Computed values

Formula & Space group & Method & Result \\
\hline
Ag2Al2Te3Se & C2, no. 5 & HSE06 hybrid DFT & computed energy band gap 2.07 eV \\
intermetallic Ca2MgPd3Sn4 & P-4m2, no. 115 & r2SCAN meta-GGA & ρλ along the worst axis 19.8 ×10⁻¹⁶ Ω m² \\
intermetallic PrTl3 & Pm-3m, no. 221 & r2SCAN meta-GGA & Drude plasma frequency 5.49 eV; r.m.s. Fermi speed 8.31 ×10⁵ m/s; electrical resistivity times electron MFP 15.0 ×10⁻¹⁶ Ω m² \\
NaIn(IO3)4 & P21/c, no. 14 & r2SCAN+rVV10 & VB1–VB2 splitting 0.00 eV \\
Ti4Ru7Ge6 & Im-3m & r2SCAN meta-GGA & mean Bader atomic volume of titanium 10.1 Å3; mean Bader atomic volume of ruthenium 17.0 Å3; mean Bader atomic volume of germanium 15.5 Å3 \\
Cs4NiAs2 (cesium nickel arsenide) & R-3m, no. 166 & HSE06 hybrid DFT & computed energy band gap 1.69 eV \\
CsErGeSe3 & P21/m, no. 11 & r2SCAN+rVV10 & volume 31.6 A^3/atom \\
C7H11NO4S & P-1, no. 2 & r2SCAN+rVV10 shifted to the HSE06 gap & static index of refraction (electronic only) 1.71; electronic contribution to the dielectric constant 2.92; refractive index at 589 nm 1.74; long-wavelength Δn 0.236; optical anisotropy Δn (589 nm) 0.270; reciprocal dispersive power 30 \\